## MgZn3W4O16 (magnesium zinc tungsten oxide) in P2, Zn_W[0] defect (site 1 of 3), calculated in a cell of 24 atoms
r2SCAN results
average nearest-neighbor outward relaxation at the defect site: 0.078 Å
largest displacement of a host atom: 0.117 Å